DFT results

We ran PBEsol+SOC on Al2 Ge2 Nd1 in No. 164 and found that its total magnetic moment per atom is 0.72 μ_B/atom.
We ran PBEsol on the (010) surface of Ba6 F2 N1 O3 in No. 12 (slab thickness = 17.6 Å) and found that its E_surf is 0.42 J m⁻².